DFT results

Within DFT-r2SCAN, the Sr-Y-Zn compound SrY2Zn3 (#123) is found to have a states at the Fermi level per eV per atom of its element (Sr 4d) of 0.63, a states at the Fermi level per eV per atom of its element (Y 4d) of 1.15 and a states at the Fermi level per eV per atom of its element (Zn 3d) of 0.013.
the yttrium bismuth magnesium oxide YBiMg2O6 (#146) was studied in DFT-r2SCAN, where its electron mass (in the ab plane) equals 0.56 m_e and its electron mass (along c) equals 0.72 m_e.
the bismuth molybdenum oxide BiMoO4 (#30) was studied in r2SCAN+U, where its bulk modulus equals 112 GPa.
Within DFT-r2SCAN, the titanium platinum germanide Ti2Pt9Ge (#123) is found to have a quadrupole coupling size (Ge) of 7.53 MHz and a highest NQR line (Ge) of 1.26 MHz.
the chromium platinum germanide Cr2Pt9Ge (#123) was studied in DFT-r2SCAN, where its resistivity times mean free path along worst axis equals 15.2 ×10⁻¹⁶ Ω m² and its spin polarisation of current equals 6 %.
ilmenite-type LiNbO3 (#148) was studied in DFT-r2SCAN, where its mean electron effective mass equals 3.50 electron masses.
Within DFT-r2SCAN, the Mn-Fe-Ir compound Mn3FeIr4 (#47) is found to have an absorption of a small sphere in water (400 to 700 nm) of 6.8 μm²/μm³ and an absorption of a small sphere in water (700 to 1350 nm) of 2.9 μm²/μm³.
Within r2SCAN+U shifted to the HSE06 gap, BaCoTeO5 (#15) is found to have an onset of direct absorption at 1 per μm of 3.46 eV, a calculated onset above band gap of 0.69 eV, an onset of direct absorption at 10 per μm of 4.17 eV, a direct absorption at 589 nm of 0.00 per μm and an efficiency of an ideal solar cell 0.5 μm thick by direct absorption of 1.8 %.
the calcium nickel copper phosphide Ca3Ni2Cu2P4 (#164) was studied in DFT-r2SCAN, where its formation energy equals -0.92 eV per atom.
Within DFT-r2SCAN, the titanium niobium silicide TiNb2Si6 (#21) is found to have a bulk modulus of 173 GPa.
Within DFT-r2SCAN, Ir-193 Mossbauer data on ordered IrGa0.5Al1.5 (#26) is found to have a mean isomer shift against Ir metal of 0.22 mm/s.
SbAsP2 (Cm) was studied in r2SCAN+rVV10, where its electrons per atom (filled shells, Sb 5s) equals 1.8, its band centre from the valence band top (filled shells, Sb 5s) equals -9.14 eV, its electrons per atom (filled shells, Sb 5p) equals 2.9, its band centre from the valence band top (filled shells, Sb 5p) equals -3.91 eV, its electrons per atom (filled shells, As 4s) equals 1.8 and its band centre from the valence band top (filled shells, As 4s) equals -10.96 eV.